DFT results

cubic CuMnCr4Se8 in F-43m, (311) surface, terminated by Cr (out of 3 Cr) over 2 Se (out of 3 Se) and Cr and, on the other side, terminated by Se (out of 3 Se) over Se, Mn, 2 Cr (out of 3 Cr) and Cu by r2SCAN -> mean surface energy 0.66 J/m², mean tensile surface stress averaged over directions 0.1 N/m
orthorhombic BaSr2O3 in Immm, oxygen monovacancy, Wyckoff position 2d (0.5, 0, 0.5) by DD-RSH-CAM (remark: further charges may be stable) -> transition level above valence band (+2/+1) 2.97 eV, transition level below conduction band (+2/+1) 2.42 eV, transition level above valence band (+1/0) 4.51 eV, transition level below conduction band (+1/0) 0.88 eV
Tl2PtCl6 in Fm-3m, (111) surface, ending in TlCl3 over Pt by r2SCAN+rVV10 -> outer atoms move out from slab middle (Cl) 0.01 Å, outer atoms move out from slab middle (Tl) -0.26 Å
alpha-cuprous tetrachloroaluminate, copper monovacancy, under the most favorable growth conditions for the defect by r2SCAN with HSE06 band edges (remark: further charges may be stable) -> formation energy with Fermi level in mid gap -0.68 eV